{"compound": "monoclinic Ga11ZnFe4", "space_group": "P2/m", "method": "r²SCAN", "net magnetic moment μ [μB per atom]": 0.00}
{"compound": "triclinic MnVP2O8", "space_group": "P1", "method": "r2SCAN+U", "net magnetic moment μ [μB per atom]": 0.00}
{"compound": "triclinic MnC6H2O4N2·2H2O", "space_group": "P-1", "method": "r2SCAN+rVV10", "net magnetic moment μ [μB per atom]": 0.00}
{"compound": "CsTlMnCl4", "space_group": "P21/m", "method": "r2SCAN+U+rVV10", "net magnetic moment μ [μB per atom]": 0.00}
{"compound": "Tl2PuO2F4", "space_group": "C2/m", "method": "r²SCAN", "net magnetic moment μ [μB per atom]": 0.22}
{"compound": "tetragonal Fe2YbP2", "space_group": "I4/mmm", "method": "r²SCAN", "net magnetic moment μ [μB per atom]": 0.00}
{"compound": "monoclinic IrMn2Br8", "space_group": "C2/m", "method": "r2SCAN+U+rVV10", "net magnetic moment μ [μB per atom]": 0.82}
{"compound": "tetragonal Pd2V3", "space_group": "I4/mmm", "method": "r²SCAN", "net magnetic moment μ [μB per atom]": 0.00}
{"compound": "cubic CeKCs2Br6", "space_group": "Fm-3m", "method": "r2SCAN+U", "net magnetic moment μ [μB per atom]": 0.10}
{"compound": "orthorhombic Ni3OF5", "space_group": "Amm2", "method": "r2SCAN+U", "net magnetic moment μ [μB per atom]": 0.00}
{"compound": "trigonal NaCrS2O8", "space_group": "P-3", "method": "r2SCAN+U", "net magnetic moment μ [μB per atom]": 0.25}
{"compound": "perovskite iron titanium trioxide", "method": "r2SCAN+U", "net magnetic moment μ [μB per atom]": 0.00}
{"compound": "tetragonal IrRhFeNb", "space_group": "I-4m2", "method": "r²SCAN", "net magnetic moment μ [μB per atom]": 0.00}
{"compound": "tetragonal PdFeTi2", "space_group": "P4/mmm", "method": "r²SCAN", "net magnetic moment μ [μB per atom]": 0.00}
{"compound": "orthorhombic TiAlSr2S5", "space_group": "Cmc21", "method": "r²SCAN", "net magnetic moment μ [μB per atom]": 0.00}
{"compound": "Ti6InBi", "space_group": "Amm2", "method": "r²SCAN", "net magnetic moment μ [μB per atom]": 0.00}